- KBaLaBr6 (P-31c): r2SCAN+rVV10 formation energy -2.22 eV per atom
- KTlPbS2 (C2/m, No. 12): r2SCAN+rVV10 shifted to the HSE06 gap computed offset of the absorption onset above the band gap 0.18 eV, energy at which direct absorption first reaches 10 per micrometre 2.44 eV, direct optical absorption coefficient α at λ = 589 nm 4.0 per μm, ideal solar cell efficiency for a 0.5 μm thick absorber with direct absorption only 23.8 %
- Sr2Rh4AgSn3 (P-4m2, No. 115): r²SCAN spectral extent of optical hyperbolicity 0.00 eV, average interband ε₂ between 800 and 2500 nm 40
- BaPd2PtGa4 (R-3m): r²SCAN position of the reflectivity dip 420 nm, reflectance at the dip minimum 33 %
- SnVS3 (Pnma, No. 62): r2SCAN+rVV10 shear modulus of elasticity 22.7 GPa, elastic modulus 57.3 GPa, Poisson's coefficient ν 0.26, ρ 4.38 g/cm^3, bulk modulus −V(∂P/∂V) 39.2 GPa, elastic anisotropy index Aᵁ 1.1
- Y2Ga3 (Cmcm, No. 63): r²SCAN Y 4d partial density of states at the Fermi level per eV per Y atom 0.72, Ga 4s partial density of states at the Fermi level per eV per Ga atom 0.012, Ga 4p partial density of states at the Fermi level per eV per Ga atom 0.18
- MgAg5Au6 (Cmmm, No. 65): r²SCAN formation energy -0.17 eV per atom
- Cd2BeO3 (Cmc2_1, No. 36): r²SCAN average electron effective mass 0.27 m0